Computed values

crystal, space group, system, theory, remark, result
potassium iridium fluoride (K2IrF6), #164, "neutral hydrogen at an interstitial site (H_i), 27 atoms per supercell", DFT (LDA), -, net magnetic moment of the simulation cell (spin only) 2 μB; largest local spin magnetic moment μ_spin 0.552 μB
cubic TaKO3, -, "rhenium atom occupying a tantalum lattice site (Re_Ta), on 1 of 7 sublattice sites", DFT (PBEsol), "doubtful: the moment doesn't fit the electron count, so bands are partly filled on this k-mesh", net magnetic moment of the simulation cell (spin only) 1.73 μB; largest local spin magnetic moment μ_spin 1.001 μB
RaAlO6I, P312, "neutral I interstitial, 27-atom cell", SCAN, doubtful: the cell's symmetry or starting geometry may have kept it from a lower structure, net magnetic moment of the simulation cell (spin only) 1 μB; largest local spin magnetic moment μ_spin 0.513 μB
W4SiSe7, #8, far configuration, DFT (LDA), doubtful, net magnetic moment of the simulation cell (spin only) 0.001 μB
iron germanide (Fe3Ge), #221, "palladium atom occupying a germanium lattice site (Pd_Ge), on 1 of 8 sublattice sites", DFT (PBEsol), doubtful, net magnetic moment of the simulation cell (spin only) 53.18 μB
calcium iridium oxide (Ca4IrO6), #167, "lanthanum atom occupying a calcium lattice site (La_Ca) (8-fold site), on 1 of 16 sublattice sites", DFT (PBEsol), -, net magnetic moment of the simulation cell (spin only) 3 μB; largest local spin magnetic moment μ_spin 0.400 μB
V5Si3, P63/mcm, "Nb substituting for V (15-fold site), 1 in 20", DFT (PBEsol), doubtful: two programs disagree under PBEsol, net magnetic moment of the simulation cell (spin only) 0.000 μB
MnTe2S6, #12, "neutral manganese antisite on the tellurium site (Mn_Te), 27 atoms per supercell", r2SCAN+rVV10, -, net magnetic moment of the simulation cell (spin only) 12 μB; largest local spin magnetic moment μ_spin 3.212 μB